First-principles data

Task: estimate the RPA@r2SCAN result for monoclinic BiNaS₂ (Pm, no. 6).
Answer: energy relative to the R3m ordering with 40% unlike pairs 42.30 meV atom⁻¹

Task: estimate the HSE result for monoclinic Ge₂SeTe (Pm, no. 6) (remark: doubtful: it includes the strain energy of another functional's geometry).
Answer: energy relative to the R3m ordering with 40% unlike pairs 7.696 meV atom⁻¹

Q: What does PET-MAD-S 1.6+D3(BJ) (machine-learned potential) give for rhombohedral Hg₂MgTe₄Zn (R3m, no. 160) (R3m order with 30% unlike pairs)?
A: The energy relative to the R3m ordering with 40% unlike pairs is 0.658 meV atom⁻¹.